[HSE06] monoclinic HfO2 (space group P21/c, no. 14), C_{O}–C_{O} pair (remark: C_O–C_O(+8) may not be converged; the host may rearrange around C_O–C_O(+8); a level of C_O–C_O may be missing): binding energy (positive if they attract) (C_O(+4) + C_O(+4) → C_O–C_O(+8)) = -2.32 eV